Formula  Symmetry  Case  Functional  Remark  Result
amorphous In-Ga-Zn-O (In:Ga:Zn = 1:3:6)  -  Zn atom (neighbours O at 1.93, 1.98, 2.01 and 2.33 Å; nearest metal Zn at 2.73 Å; 3.74 Å from the defect) at an O vacancy (charge +1; the missing O was bonded to 2 Ga and 1 Zn; nearest metals Ga at 1.7 Å, Zn at 2.6 Å, Zn at 3.1 Å, Ga at 3.2 Å and Zn at 3.5 Å)  DFT-r2SCAN  not checked against measurements; a learned potential made the glass; the isotropic part lacks core polarization; this form is never the stable one in HSE06  isotropic value of the ⁶⁷Zn hyperfine A tensor 13.4 MHz; smallest-magnitude ⁶⁷Zn A-tensor principal component 13.3 MHz; ⁶⁷Zn hyperfine tensor eigenvalue of second-largest magnitude 13.3 MHz; ⁶⁷Zn hyperfine tensor eigenvalue of greatest magnitude 13.6 MHz
a-Si3N4 with 4.3 NH2/nm² and 4.3 NH/nm²  -  (dimethylamino)trimethylsilane adsorbed, 1.16 nm² cell, gas at 10 Pa  transition-state theory on ωB97M-V//r2SCAN+rVV10  not checked against measurements; one patch of a glass that a learned potential made; the slab has a lower form  lg θeq for molecular adsorption at 250 °C, with no reactions considered -7.0
monoclinic HfO2  P21/c  defect pair of fluorine replacing oxygen and an oxygen vacancy, in its lowest form at each charge  DFT-r2SCAN  the pair may not be bound; not checked against measurements  triple donor level (2+/3+) above Ev 2.69 eV; pressure coefficient of the (+3/+2) transition level relative to the valence band maximum -13 meV/GPa; pressure coefficient of the depth of the (+3/+2) charge transition level below the conduction band edge 18 meV/GPa
GaN  -  zinc replacing gallium, charge 0, spin 1/2, about Cs symmetry, nucleus: Ga with 4 N at 1.93 to 1.95 Å, 1.95 Å from the atom with the most spin  PBEsol on HSE06 geometries  the isotropic part lacks core polarization  A_iso(⁶⁹Ga) -37.0 MHz; b(⁶⁹Ga) (axial hf term, A∥ = a + 2b) 1.21 MHz
alpha-Al2O3  R-3c  vacancy of O next to interstitial H, charge -1, atom: Al with 1 H at 1.53 Å and 5 O at 1.87 to 2.01 Å, 1.5 Å from the defect  PBEsol ΔSCF on r2SCAN geometries  such values missed their lab check, which had only other elements  Al 2p BE shift vs. pristine crystal -1.18 eV
hydrogen interstitial close to the amorphous HfO2/amorphous InGaZn4O7 interface  -  0.7 Å into the amorphous HfO2 from interface 2, bonded to 1 O at charge +1, bonded to 1 In + 1 Zn at charge -1  DFT-HSE06  one site in one model  net spin moment, q = +1 0.00 Bohr magnetons; d(H–O), shortest bond of the H atom, q = +1 0.966 Å; IAO-based partial atomic charge on H at total charge +1 0.38 e
the reaction Ni(iPr-dad)* → Ni* + iPr-dad* on Al/Ni-terminated NiAl(110)  -  iPr-dad: 1,4-diisopropyl-1,4-diazabutadiene  optB88-vdW//rev-vdW-DF2  this method puts whole depositions too far uphill  energy of reaction with all species adsorbed separately 0.27 eV
CF4 adsorbed on Si(111)-(1×1)-H with monolayer H termination of the top Si atoms  -  coverage 0.87 per nm², intact  r2SCAN+rVV10  -  substrate deformation energy E_def,sub 0.00 eV; E(adsorbate in adsorbed geometry) − E(relaxed free adsorbate) 0.00 eV; adsorbate-slab interaction energy, excluding deformation energies -0.13 eV; non-local van der Waals contribution to the adsorption energy -0.11 eV; change in zero-point energy upon adsorption 0.01 eV; highest harmonic ν̃ of the adsorbate 1239 cm⁻¹
gaseous InCl2I  -  name: dichloroiodoindium  binary-encounter-Bethe (BEB) theory on Hartree-Fock orbitals with an ωB97M-V threshold  not checked against measurements  maximum total electron-impact ionization cross section 14.3 Å²; E(σ_max) for electron-impact ionization 67 eV
amorphous SiO2 film surface with an areal OH density of 4.1/nm²  -  reaction O-H* + MoO2Cl2 → O-MoO2Cl* + HCl at a full inhibitor layer of benzotriazole (bound by benzotriazole + OH* → C6H4N3* + H2O; 2.1 per nm²), 1.45 nm² cell  optB88-vdW//r2SCAN+rVV10  not checked against measurements; one patch of a glass that a learned potential made; the slab has a lower form  transition-state energy referenced to the reactants at infinite separation 0.21 eV; activation energy from the adsorbed state 1.35 eV; energy change of reaction from isolated reactants to adsorbed products -0.18 eV; overall energy change of reaction from isolated reactants to isolated products 0.30 eV
the second intermediate in the aqueous cleavage of the Si-O bond of Si(OSiH3)2(OCH3)-OSiH3 (a cluster model of SiO2) by HF with H3O⁺  -  3 further explicit waters, etchant at 1 mol/L, its parts already together, associative path; at this point: adduct  B3LYP-D4/C-PCM  -  internuclear distance of the scissile Si–O bond to the leaving group 2.018 Å; length of the new Si-F bond 1.669 Å; angle between the newly formed bond and the leaving-group bond 177 degrees
the reaction Al(C2H5)2Cl* → Al(C2H5)Cl* + C2H5* on Al-terminated RuAl(100)  -  -  rev-vdW-DF2  the saddle has no imaginary mode on a rigid slab  length of the breaking Al-C bond in the transition state 2.33 Å; q_ads(TS), net Bader charge -1.40 e; zero-point energy correction to the forward activation energy -0.02 eV
bond-breaking step SiH4* → SiH3* + H* on fluorine-precovered molybdenum (110), 7.1 F nm⁻²  -  1.12 nm² cell  rev-vdW-DF2  this method missed its lab check on clean surfaces' barriers; the layer rearranges into a higher form than its reference, and a lower one may exist; an adsorbed state may be short-lived; it may split as it lands  intrinsic activation energy of the surface step, from the adsorbed reactant 0.02 eV
amorphous In2O3  -  O atom (neighbours In at 2.11 Å (which has 5 O), In at 2.22 Å (6 O), In at 2.23 Å (6 O), In at 2.26 Å (6 O)), defect-free, quenched sample 1  r2SCAN ΔSCF  not checked against measurements; a learned potential made the glass  O 1s core-level shift (CLS) from the mean O binding energy in the pristine film -0.07 eV
a 5-layer stack of BN in Ab Bc Ab Bc Cb stacking  -  sites lettered from the bottom, anions in capitals  rev-vdW-DF2 with spin-orbit coupling  not checked against measurements  E_VBM(K) − E_vac (top side) -5.899 eV; share of the VBM partial charge density in layer 1 from the bottom 98 %; share of the VBM partial charge density in layer 2 from the bottom 0.00 %; share of the VBM partial charge density in layer 3 from the bottom 2 %; share of the VBM partial charge density in layer 4 from the bottom 0.00 %; share of the VBM partial charge density in layer 5 from the bottom 0.00 %
ZrF4 (β polymorph), (-111) surface  -  reaction ZrCl3* + F* + SiCl4(g) → ZrCl4* + SiFCl3(g) at a top Zr atom (originally bonded to 6 F), 1.80 nm² cell  r2SCAN+rVV10  not checked against measurements; a state may be metastable  reaction energy of the ligand uptake step 0.21 eV
a-InZnO (In:Zn = 2:1)  -  In atom (bonded to 6 O; 3.28 Å from the defect) at interstitial H (charge +1; as a hydroxyl; nearest metals In at 2.4 Å, In at 2.7 Å, In at 2.8 Å, In at 2.9 Å and In at 3.3 Å)  DFT-r2SCAN  such values missed their lab check, which had only other elements; a learned potential made the glass; the sign means little, as η is near 1  ¹¹⁵In quadrupolar coupling constant C_Q 172 MHz; asymmetry parameter of the nuclear quadrupole interaction 0.98
InGaZnO4  P2/m  Mg on Zn's site next to interstitial O, Ga and Zn ordered in rows, charge +1, spin 1/2, about Cs symmetry, nucleus: Ga with 5 O at 1.87 to 2.14 Å, 4.49 Å from the atom with the most spin, mean of 2 alike  PBEsol on HSE06 geometries  the isotropic part lacks core polarization  A_iso(⁶⁹Ga) -7.05 MHz; b(⁶⁹Ga) (axial hf term, A∥ = a + 2b) 0.72 MHz
bare wurtzite ZnO(10-10)  -  ordered monolayer of the thiol C10H5F17S (R-SH → RS* + H*, R = 1H,1H,2H,2H-perfluorodecyl, H* on a surface anion)  rev-vdW-DF2  not checked against measurements; a small difference, which magnifies errors  reaction energy ΔEr per molecule inserted into the monolayer (from 1.99 to 2.39 molecules/nm², negative if downhill) -2.5 eV; reaction energy ΔEr per molecule inserted into the monolayer (from 2.39 to 2.98 molecules/nm², negative if downhill) -2.5 eV
a-InZnO (In:Zn = 1:3)  -  O atom (bonded to 1 In and 3 Zn; 2.57 Å from the defect) at interstitial H (charge +1; as a hydroxyl; nearest metals Zn at 2.5 Å, Zn at 2.5 Å, Zn at 2.6 Å, Zn at 2.6 Å and Zn at 2.6 Å)  LAK on r2SCAN geometries  such values missed their lab check; a learned potential made the glass; includes a lasting rearrangement of the glass  oxygen-17 quadrupolar coupling C_Q 2.70 MHz
Ag  Fm-3m  inclusion of four hexagonally stacked layers on (111), both faces together  DFT-r2SCAN  rough  excess volume per unit fault area, ΔV/A 0.04 Å
amorphous In-Ga-Zn-O (In:Ga:Zn = 2:3:1)  -  O atom (bonded to 2 In and 1 Ga; 3.78 Å from the defect) at interstitial H (charge +1; as a hydroxyl; nearest metals Ga at 2.4 Å, In at 2.4 Å, Zn at 2.5 Å, Ga at 2.6 Å and Ga at 2.9 Å)  LAK on r2SCAN geometries  such values missed their lab check; a learned potential made the glass; the sign means little, as η is near 1  oxygen-17 quadrupolar coupling C_Q 4.14 MHz
C2H5 on the Al-terminated (110) surface of Al3Ta  -  -  optB88-vdW//rev-vdW-DF2  the same calculation in rev-vdW-DF2 missed its lab check  formation energy with CH4(g) and H2(g) as reference states 0.93 eV
the gas-phase ion-pair formation e⁻ + SiH3(tBu) → SiH3⁻ + tBu⁺ + e⁻  -  -  PBE0-D3(BJ)//ωB97X-D3(BJ)  not checked against measurements  thermochemical threshold Eth(0 K) 8.55 eV
clean Ir(111)  -  reaction AlCl3 → AlCl2* + Cl* (dissociative adsorption), 1.02 nm² cell  rev-vdW-DF2//r2SCAN+rVV10  not checked against measurements  reactant adsorption energy (negative if bound) -1.88 eV; energy of reaction, from isolated reactants to product -1.63 eV; reaction energy relative to the separated reactants, product at the best site found -1.84 eV
the aqueous cleavage of the Si-Si bond of Si(AsH2)(SiH3)(OH)-SiH3 (a cluster model of silicon with arsenic) by F⁻  -  3 further explicit waters, etchant at 1 mol/L, associative path  B3LYP-D4/C-PCM  this method missed its lab check  free-energy increase ΔG at 25 °C between the two states identified by ωB97M-V as setting the barrier 90.1 kJ mol⁻¹
adlayer of Cp on Co/Si-terminated CoSi2(110)  -  1.62 nm² cell  rev-vdW-DF2  -  electron work function at a surface coverage of 2.5 nm⁻² 3.60 eV; Δq_Bader per adsorbate (mean, negative for electron gain) at 2.5 nm⁻² -1.56 e; electron work function at a surface coverage of 3.7 nm⁻² 3.85 eV; Δq_Bader per adsorbate (mean, negative for electron gain) at 3.7 nm⁻² -1.24 e; electron work function at a surface coverage of 4.9 nm⁻² 4.55 eV; Δq_Bader per adsorbate (mean, negative for electron gain) at 4.9 nm⁻² -1.25 e
adsorbate-free Cr2O3(01-12)  -  reaction Cr* + BCl3(g) → [1 B in Cr's place]* + CrCl3(g) at a top Cr atom (originally bonded to 5 O), 1.32 nm² cell  rev-vdW-DF2//r2SCAN+rVV10  not checked against measurements  conversion reaction energy 1.02 eV
Cu(110) slab, initially bare, with Br surface coverage of 8.4 atoms per square nanometre  -  reaction Br(g) → Br(surface), 0.72 nm² cell  rev-vdW-DF2//r2SCAN+rVV10  r2SCAN+rVV10 missed its lab check  mean differential reaction energy over the range from zero to this coverage -3.01 eV
gas-phase ion-pair formation e⁻ + HfCpMe2 → HfCpMe⁺ + CH3⁻ + e⁻  -  -  r2SCAN-D4//ωB97X-D3(BJ)  not checked against measurements  thermochemical threshold Eth(0 K) 9.11 eV
Cl⁻ + Ag(NH3) dissociation channel of the weakly bound gas-phase adduct AgCl(NH3)⁻  -  -  ωB97M-V//ωB97X-D3(BJ)  not checked against measurements  fragmentation energy at 0 K 1.17 eV
wz-AlN with a cation-site Sc concentration of 16.7%  -  (0001) film at +3% biaxial strain, one quasi-random Al40Sc8N48 cell  DFT (LDA)  the same calculation in r2SCAN+rVV10 missed its lab check  kt2 (electromechanical coupling) 32.4 %